Computed values

| formula | symmetry | case | functional | result |
|---|---|---|---|---|
| VPBr | #156 | ultrathin sheet, 3 layers thick | PBE+D3(BJ) | density of electronic states g(E) within roughly 0.2 eV on either side of the Fermi level 0.768 states/eV per atom; spin polarisation near the Fermi level 98.95 %; maximum atom-resolved spin moment 0.952 Bohr magnetons |
| (010) PdPtSi<sub>2</sub> surface | #26 | 12.0 Å slab | r²SCAN | density of electronic states g(E) within roughly 0.2 eV on either side of the Fermi level 0.460 states/eV per atom |
| manganese phosphide (MnP) | - | (100)-oriented film, ~8 Å thick, outermost P replaced by B | LDA | density of electronic states g(E) within roughly 0.2 eV on either side of the Fermi level 1.022 states/eV per atom; spin polarisation near the Fermi level -5.33 %; maximum atom-resolved spin moment 0.613 Bohr magnetons |
| (010) W<sub>3</sub>GeSi<sub>5</sub> surface | #42 | 20.5 Å slab | optB86b-vdW | density of electronic states g(E) within roughly 0.2 eV on either side of the Fermi level 0.373 states/eV per atom |